Compound; System; Functional; Result
gaseous SiF3(OEt)⁺; doublet, cation of: ethoxytrifluorosilane; ωB97X-D3(BJ); "distance between the central Si atom and a coordinating F atom 1.554 Å; Si–O distance 1.729 Å; narrowest F–Si–F angle 113 deg; max. bond angle F-Si-F 114 deg; smallest F–Si–O bond angle 104 deg; max. bond angle F-Si-O 105 deg"
HF···Si(OH)(OSiH₃)₃ reactant complex on the gas-phase pathway to H₂O + SiF(OSiH₃)₃; "singlet; second reactant: a molecular model of a lone silanol; surface modeled: silica"; ωB97X-D3(BJ); "distance between the Si and F atoms that become bonded in the reaction 3.20 Å; Si-F Mayer bond order (bond formed by the reaction) 0.07"